Computed values

r2SCAN, for the best-conducting or the mean polarisation predicts that CrB-type ScSi (remark: above a zero of ε1 at 1.55 eV that is too damped to count) has an energy ħω_pl of the lowest plasma resonance (highest-conductivity or mean polarisation) of 16.32 eV.
r2SCAN, for the best-conducting or the mean polarisation gives Zr3AlC4 (space group Pm-3m) (remark: above a zero of ε1 at 1.92 eV that is too damped to count) an energy ħω_pl of the lowest plasma resonance (highest-conductivity or mean polarisation) of 18.79 eV.
r2SCAN, for the best-conducting or the mean polarisation gives ZrTiZn2 (space group Fm-3m) (remark: above a zero of ε1 at 0.14 eV that is too damped to count) an energy ħω_pl of the lowest plasma resonance (highest-conductivity or mean polarisation) of 15.21 eV.
r2SCAN+rVV10, for the best-conducting or the mean polarisation predicts that Er6Ga2Al (space group Immm) (remark: above a zero of ε1 at 0.18 eV that is too damped to count) has an energy ħω_pl of the lowest plasma resonance (highest-conductivity or mean polarisation) of 13.58 eV.
r2SCAN, for the best-conducting or the mean polarisation predicts that full-Heusler Ni2HfSn (space group Fm-3m) (remark: above a zero of ε1 at 0.76 eV that is too damped to count) has an energy ħω_pl of the lowest plasma resonance (highest-conductivity or mean polarisation) of 17.81 eV.
r2SCAN, for the best-conducting or the mean polarisation gives spinel LiTi2O4 (space group Fd-3m) an energy ħω_pl of the lowest plasma resonance (highest-conductivity or mean polarisation) of 1.57 eV.
r2SCAN, for the best-conducting or the mean polarisation gives La2Zn3Al6 (space group P-62m) (remark: above a zero of ε1 at 0.77 eV that is too damped to count) an energy ħω_pl of the lowest plasma resonance (highest-conductivity or mean polarisation) of 13.49 eV.
r2SCAN, for the best-conducting or the mean polarisation gives ThFe2Al10 (space group Cmcm) (remark: above a zero of ε1 at 0.27 eV that is too damped to count) an energy ħω_pl of the lowest plasma resonance (highest-conductivity or mean polarisation) of 16.47 eV.
r2SCAN, for the best-conducting or the mean polarisation predicts that Y4Zn2O (space group C2/m) (remark: above a zero of ε1 at 0.93 eV that is too damped to count) has an energy ħω_pl of the lowest plasma resonance (highest-conductivity or mean polarisation) of 13.17 eV.
r2SCAN, for the best-conducting or the mean polarisation predicts that CrB-type ZrNi (remark: above a zero of ε1 at 0.79 eV that is too damped to count) has an energy ħω_pl of the lowest plasma resonance (highest-conductivity or mean polarisation) of 15.49 eV.
r2SCAN, for the best-conducting or the mean polarisation gives La3Pd2Sn3 (space group Cmcm) (remark: above a zero of ε1 at 0.61 eV that is too damped to count) an energy ħω_pl of the lowest plasma resonance (highest-conductivity or mean polarisation) of 12.41 eV.
r2SCAN, for the best-conducting or the mean polarisation predicts that Y12MgNi6 (space group Im-3) (remark: above a zero of ε1 at 0.40 eV that is too damped to count) has an energy ħω_pl of the lowest plasma resonance (highest-conductivity or mean polarisation) of 12.66 eV.
r2SCAN, for the best-conducting or the mean polarisation predicts that La4ZrN4 (space group R-3m) (remark: above a zero of ε1 at 2.12 eV that is too damped to count) has an energy ħω_pl of the lowest plasma resonance (highest-conductivity or mean polarisation) of 12.44 eV.
r2SCAN, for the best-conducting or the mean polarisation gives Hf4AlC2 (space group P63/mmc) (remark: above a zero of ε1 at 1.75 eV that is too damped to count) an energy ħω_pl of the lowest plasma resonance (highest-conductivity or mean polarisation) of 19.51 eV.
r2SCAN, for the best-conducting or the mean polarisation predicts that Hf4MoN4 (space group I4/m) (remark: above a zero of ε1 at 0.39 eV that is too damped to count) has an energy ħω_pl of the lowest plasma resonance (highest-conductivity or mean polarisation) of 19.68 eV.
r2SCAN+rVV10, for the best-conducting or the mean polarisation gives Sc4SbTe4 (space group C2/m) (remark: above a zero of ε1 at 0.81 eV that is too damped to count) an energy ħω_pl of the lowest plasma resonance (highest-conductivity or mean polarisation) of 16.33 eV.
r2SCAN, for the best-conducting or the mean polarisation predicts that Ti5Tl (space group R32) (remark: above a zero of ε1 at 0.26 eV that is too damped to count) has an energy ħω_pl of the lowest plasma resonance (highest-conductivity or mean polarisation) of 16.38 eV.
r2SCAN, for the best-conducting or the mean polarisation gives TiTe5 (space group Cmcm) (remark: above a zero of ε1 at 0.24 eV that is too damped to count) an energy ħω_pl of the lowest plasma resonance (highest-conductivity or mean polarisation) of 17.02 eV.
r2SCAN, for the best-conducting or the mean polarisation gives Sc5SiSe5 (space group C2/m) an energy ħω_pl of the lowest plasma resonance (highest-conductivity or mean polarisation) of 0.90 eV.
r2SCAN, for the best-conducting or the mean polarisation predicts that Pt5Cu2Sn (space group P4/mmm) (remark: above a zero of ε1 at 4.78 eV that is too damped to count) has an energy ħω_pl of the lowest plasma resonance (highest-conductivity or mean polarisation) of 20.26 eV.
r2SCAN, for the best-conducting or the mean polarisation predicts that MgTi3N4 (space group R-3m) has an energy ħω_pl of the lowest plasma resonance (highest-conductivity or mean polarisation) of 1.93 eV.
r2SCAN, for the best-conducting or the mean polarisation predicts that Y2Ge (space group P-62m) (remark: above a zero of ε1 at 0.78 eV that is too damped to count) has an energy ħω_pl of the lowest plasma resonance (highest-conductivity or mean polarisation) of 14.18 eV.
r2SCAN, for the best-conducting or the mean polarisation predicts that 1T-TiSe2 (space group P-3m1) (remark: above a zero of ε1 at 0.44 eV that is too damped to count) has an energy ħω_pl of the lowest plasma resonance (highest-conductivity or mean polarisation) of 7.05 eV.
r2SCAN+rVV10, for the best-conducting or the mean polarisation gives Fe3Co7 (space group C2/m) (remark: above a zero of ε1 at 2.48 eV that is too damped to count) an energy ħω_pl of the lowest plasma resonance (highest-conductivity or mean polarisation) of 8.85 eV.
r2SCAN, for the best-conducting or the mean polarisation predicts that Th5Rh2 (space group C2/c) has an energy ħω_pl of the lowest plasma resonance (highest-conductivity or mean polarisation) of 12.72 eV.
r2SCAN, for the best-conducting or the mean polarisation gives NbMo5 (space group Cmmm) (remark: above a zero of ε1 at 2.09 eV that is too damped to count) an energy ħω_pl of the lowest plasma resonance (highest-conductivity or mean polarisation) of 11.19 eV.
r2SCAN, for the best-conducting or the mean polarisation predicts that BaMg6Zn2 (space group P4/mmm) has an energy ħω_pl of the lowest plasma resonance (highest-conductivity or mean polarisation) of 10.46 eV.
r2SCAN, for the best-conducting or the mean polarisation predicts that Ca2Ag5 (space group Ibam) (remark: above a zero of ε1 at 3.91 eV that is too damped to count) has an energy ħω_pl of the lowest plasma resonance (highest-conductivity or mean polarisation) of 9.09 eV.
r2SCAN, for the best-conducting or the mean polarisation gives La2Pd15Au2 (space group R-3m) an energy ħω_pl of the lowest plasma resonance (highest-conductivity or mean polarisation) of 8.50 eV.
r2SCAN, for the best-conducting or the mean polarisation predicts that TaNi6In (space group P63/mmc) (remark: above a zero of ε1 at 0.18 eV that is too damped to count) has an energy ħω_pl of the lowest plasma resonance (highest-conductivity or mean polarisation) of 14.66 eV.
r2SCAN, for the best-conducting or the mean polarisation predicts that Y3Bi2Te (space group Immm) (wavelength: 1550, thickness: 10) has an energy ħω_pl of the lowest plasma resonance (highest-conductivity or mean polarisation) of 1.02 eV.
r2SCAN, for the best-conducting or the mean polarisation gives CaFe2Si2 (space group I4/mmm) (remark: above a zero of ε1 at 0.31 eV that is too damped to count) an energy ħω_pl of the lowest plasma resonance (highest-conductivity or mean polarisation) of 16.81 eV.